DFT results

We ran r²SCAN on neutral Cu on the Se site (Cu_Se) (3-fold site) in Pt4CuSe8 [R-3m, no. 166] (26-atom simulation cell) and found that its density of states within about 0.4 eV of the Fermi energy is 0.357 states/eV per atom. We ran r²SCAN+SOC on Y7LuAsP3Te4 [C2, no. 5] (middle dopant–dopant configuration) and found that its density of states within about 0.4 eV of the Fermi energy is 0.345 states/eV per atom.